olivine FeMgO4Si, ion: Cu, by: interstitial, directions: 1
functional: r²SCAN+U (on a learned potential's structures, which DFT didn't relax again where its forces were small, with any size correction from that potential's own relaxations)
migration barrier for interstitial Cu along the easiest path: 1.703 eV

Ga2O5Ti (space group No. 63), ion: Cu, by: interstitial, directions: 1
functional: r²SCAN (on a learned potential's structures, which DFT didn't relax again where its forces were small, with any size correction from that potential's own relaxations)
remark: here with no correction for the supercell's size
migration barrier for interstitial Cu along the easiest path: 1.077 eV

Mg6ZnMnO8 (space group P4/mmm), ion: Cu, by: interstitial, directions: 1
functional: r²SCAN (on a learned potential's structures, which DFT didn't relax again where its forces were small, with any size correction from that potential's own relaxations)
migration barrier for interstitial Cu along the easiest path: 0.648 eV

α-Ga2O3 (space group R-3c), ion: Cu, by: interstitial, directions: 1
functional: r²SCAN (on a learned potential's structures, which DFT didn't relax again where its forces were small, with any size correction from that potential's own relaxations)
migration barrier for interstitial Cu along the easiest path: 1.264 eV

ZrGeO4 (space group I41/a)
functional: r²SCAN (on a learned potential's structures, which DFT didn't relax again where its forces were small, with any size correction from that potential's own relaxations)
migration barrier for interstitial Cu along the easiest path: 0.68 eV

TiNb3O6 (space group R-3)
functional: r²SCAN (on a learned potential's structures, which DFT didn't relax again where its forces were small, with any size correction from that potential's own relaxations)
migration barrier for interstitial Cu along the easiest path: 0.468 eV

spinel zinc indate, ion: Cu, by: interstitial, directions: 1
functional: r²SCAN (on a learned potential's structures, which DFT didn't relax again where its forces were small, with any size correction from that potential's own relaxations)
migration barrier for interstitial Cu along the easiest path: 0.311 eV

CaO5SiSn (space group No. 15)
functional: r²SCAN (on a learned potential's structures, which DFT didn't relax again where its forces were small, with any size correction from that potential's own relaxations)
migration barrier for interstitial Cu along the easiest path: 0.87 eV

β-N2SZr2
functional: r²SCAN (on a learned potential's structures, which DFT didn't relax again where its forces were small, with any size correction from that potential's own relaxations)
migration barrier for interstitial Cu along the easiest path: 2.172 eV

thorite (thorium silicate)
functional: r²SCAN (on a learned potential's structures, which DFT didn't relax again where its forces were small, with any size correction from that potential's own relaxations)
migration barrier for interstitial Cu along the easiest path: 0.103 eV

grattarolaite (Fe3O7P)
functional: r²SCAN+U (on a learned potential's structures, which DFT didn't relax again where its forces were small, with any size correction from that potential's own relaxations)
migration barrier for interstitial Cu along the easiest path: 0.444 eV

Hf2ZrGeO8 (space group I-42m)
functional: r²SCAN (on a learned potential's structures, which DFT didn't relax again where its forces were small, with any size correction from that potential's own relaxations)
migration barrier for interstitial Cu along the easiest path: 1.084 eV

wadsleyite (Mg2SiO4) (space group Imma)
functional: r²SCAN (on a learned potential's structures, which DFT didn't relax again where its forces were small, with any size correction from that potential's own relaxations)
migration barrier for interstitial Cu along the easiest path: 1.773 eV

O6SiSrTe (space group No. 149)
functional: r²SCAN (on a learned potential's structures, which DFT didn't relax again where its forces were small, with any size correction from that potential's own relaxations)
remark: here with no correction for the supercell's size
migration barrier for interstitial Cu along the easiest path: 0.767 eV

orthorhombic perovskite barium cerate (space group No. 62), ion: Cu, by: interstitial, directions: 1
functional: r²SCAN (on a learned potential's structures, which DFT didn't relax again where its forces were small, with any size correction from that potential's own relaxations)
migration barrier for interstitial Cu along the easiest path: 0.898 eV

Bi2GeO5 (space group Cmc21)
functional: r²SCAN (on a learned potential's structures, which DFT didn't relax again where its forces were small, with any size correction from that potential's own relaxations)
migration barrier for interstitial Cu along the easiest path: 0.27 eV